First-principles data

According to r²SCAN, the (010) surface plane of S2 Se1 Zn3 [Cc, no. 9] (Zn2SeS termination above Zn2S2, from the bulk band edges) has an ionization energy of 6.15 eV.
At the r²SCAN level, the (101) surface of HfRh4Zn2Ga [P4/mmm] (ending in half a plane of Zn over Rh) shows a work function of 4.42 eV.